Simulation summary

Task: estimate the r2SCAN+rVV10 result for monoclinic In<sub>5</sub>TlCl<sub>6</sub> (space group C2/m).
Answer: electric field gradient V<sub>zz</sub> at Tl 13.9 ×10²¹ V/m² and EFG asymmetry parameter η at the Tl site 0.48

Task: estimate the DFT-r2SCAN result for ScSe (space group P63/mmc).
Answer: electric field gradient V<sub>zz</sub> at Sc -2.96 ×10²¹ V/m², EFG asymmetry parameter η at the Sc site 0.00, Sc quadrupolar coupling constant C<sub>Q</sub> (absolute value) 15.7 MHz, highest ν<sub>NQR</sub>(Sc) 3.37 MHz, electric field gradient V<sub>zz</sub> at Se 3.21 ×10²¹ V/m² and EFG asymmetry parameter η at the Se site 0.00